[DD-PBE0 on HSE06 geometries] A-type La2O3, titanium atom occupying a lanthanum lattice site (TiLa), charge 0, spin 1/2, about Cs symmetry, nucleus: La with 7 O at 2.37 to 2.79 Å, 3.95 Å from the atom with the most spin, mean of 2 alike: net spin on the atom (in its Voronoi cell) = 0.002 electrons
[LAK on r2SCAN geometries] a-InGaZnO4 (cooling rate 270 K/ps), O atom (bonded to 1 Ga and 3 Zn; 2.98 Å from the defect) at interstitial H (charge -1; as a hydroxyl; nearest metals Zn at 2.3 Å, Zn at 2.4 Å, In at 3.0 Å, Ga at 3.0 Å and In at 3.0 Å) (remark: such values missed their lab check; a learned potential made the glass; metals trap two of the electrons, and in HSE06 such forms are almost never as stable as charge +1): quadrupole coupling C_Q of ¹⁷O = 1.84 MHz
[rev-vdW-DF2] P absorbed interstitially just under the Si-terminated NbSi2(10-12) surface, P: 1.0 at./nm², strongest-binding site 2.15–4.3 Å deep (remark: metastable, as a structure with a displaced host atom lies over 1 eV lower): largest displacement of a host atom = 0.75 Å, strain energy of the host lattice = 3.33 eV
[ωB97X-D3(BJ)] reaction of Ru(NH2)2Cl2 with NH3 to form Ru(NH2)3Cl and HCl in the gas phase: Ru-Cl distance (reacting bond in the first reactant) = 2.22 Å, Ru-Cl Mayer bond order (reacting bond in the first reactant) = 0.92, Hirshfeld charge on the Ru in the first reactant = 0.57 e, H-N distance (reacting bond in the second reactant) = 1.01 Å, H-N Mayer bond order (reacting bond in the second reactant) = 1.00
[LAK ΔSCF on r2SCAN geometries] glassy In2O3, In atom (neighbours O at 2.15, 2.20, 2.26, 2.32 and 2.38 Å; H at 1.80 Å; nearest metal In at 3.33 Å; 1.8 Å from the defect) at an O vacancy holding one H (charge +1; as H on metal; the missing O was bonded to 4 In; nearest metals In at 2.0 Å, In at 2.4 Å, In at 2.5 Å, In at 2.6 Å and In at 3.4 Å) (remark: not checked against measurements; a learned potential made the glass; without the cell's charged background, about 0.2 eV higher per unit of positive charge): core-level In 3d binding-energy shift (relative to its element's mean in the defect-free film) = 0.11 eV
[r²SCAN] amorphous In-Ga-Zn oxide (In:Ga:Zn = 2:3:1), H atom (of a hydroxyl; nearest O at 0.982 and 1.91 Å; its O has Ga at 1.95 Å (which has 5 O), In at 2.18 Å (6 O), In at 2.51 Å (5 O)) at interstitial H (charge -1; as a hydroxyl; nearest metals Ga at 2.5 Å, In at 2.6 Å, In at 2.7 Å, In at 3.0 Å and In at 3.2 Å) (remark: such values missed their lab check, which had only other elements; a learned potential made the glass; it may ionize in a larger cell; metals trap two of the electrons, and in HSE06 such forms are almost never as stable as charge +1): quadrupole coupling C_Q of ²H = 0.243 MHz, field-gradient asymmetry η = 0.09
[RPBE] ZrB2 in P6/mmm, no. 191, structure type AlB2, tensile axis ∥ [0001], other σij = 0 (remark: not checked against measurements): engineering tensile strain at the peak stress = 30 %
[RPBE//rev-vdW-DF2] CH3 on the (110) surface of molybdenum precovered with 1.7 C6H6 species per nm², slab cell with a surface area of 1.75 nm² (remark: the same calculation in rev-vdW-DF2 missed its lab check on clean surfaces; the clean surface's cell may differ in width): change in adsorption energy from the clean surface (positive if weaker) = 0.20 eV
[HSE06 on r2SCAN geometries] amorphous gallium zinc oxide with an atomic Ga:Zn ratio of 2:1, O atom (bonded to 2 Ga and 2 Zn at 1.88 to 2.11 Å), pristine, quenched model 6 (remark: such values missed their lab check; a learned potential made the glass): quadrupole coupling C_Q of ¹⁷O = 2.21 MHz
[r2SCAN with HSE06 band edges + a polaron self-interaction correction] zircon (ZrSiO4), calcium atom occupying a zirconium lattice site (CaZr) (remark: a charge may not be stable; such peaks were too low in GaN): emission peak if radiative (electron capture at charge -1) = 3.98 eV
[r²SCAN] wurtzite ZnO in P63mc, Tc on Zn's site, net spin 3 μB at charge +2 and 4 μB at charge +1, in a metastable form at charge +2 (remark: from an extrapolated curve; such values missed their lab check): relaxation energy (charge +1, from the geometry of charge +2) = 0.88 eV, Huang Rhys factor (charge +1, from the geometry of charge +2) = 29
[rev-vdW-DF2] F at a subsurface interstitial site of Rh(100), weakest-bound F at 10.4 atoms/nm² (6/cell), most stable subsurface site at depth ≤ 2.15 Å, others still adsorbed (remark: metastable, as a structure with another adatom moved lies lower): largest displacement of a host atom (in the cell, from all its F atoms together) = 0.94 Å, strain energy of the host lattice (in the cell, from all its F atoms together) = 3.25 eV
[HSE] cubic Y2O3 in Ia-3, no. 206, migration of the Zr(Y)–V(Y) pair, path: the lowest for long-range travel, charge -2 (remark: a rival form or path lies close; not checked against measurements): lowest principal value of the saddle's elastic dipole less the ground state's orientation average (positive if it expands the crystal) = -4.8 eV, middle principal value of the saddle's elastic dipole less the ground state's orientation average (positive if it expands the crystal) = 7.0 eV, highest principal value of the saddle's elastic dipole less the ground state's orientation average (positive if it expands the crystal) = 16.2 eV
[HSE06-D3//r2SCAN+rVV10] GeH4 adsorbed on hydroxylated monoclinic HfO2(001), with 7.6 bridging OH per nm², coverage 0.95 per nm², intact (remark: not checked against measurements): adsorption energy (negative if bound) = -0.41 eV
[HSE] H_i near Al2O3/In-terminated InP(001), 0.3 Å into the InP from interface 2, the lower cation-terminated (001) face of InP against Al2O3, bonded to 1 O at charge +1, bonded to 1 O at charge -1 (remark: one site in one model; the H stays a proton, with its electrons on the stack's own atoms): net spin moment (charge state -1) = 0.00 μB, length of the H atom's shortest bond, to O (charge state -1) = 0.967 Å, intrinsic atomic orbital (IAO) charge of the H atom (charge state -1) = 0.38 e
[PBEsol on rescaled r2SCAN geometries] TiSi2 in Cmcm, no. 63, freestanding 2.93-nm-thick (010)-oriented thin film, 21 atomic layers thick, terminated on each side by Si 1.99 Å above the next Ti plane before relaxation, current in the [001] direction at 300 K (remark: not checked against measurements): ballistic conductance per width (Fermi level shifted by -0.2 eV) = 17.1 G₀/nm, ballistic conductance per width (Fermi level shifted by -0.1 eV) = 16.7 G₀/nm, ballistic conductance per width (Fermi level shifted by +0.1 eV) = 16.0 G₀/nm, ballistic conductance per width (Fermi level shifted by +0.2 eV) = 15.8 G₀/nm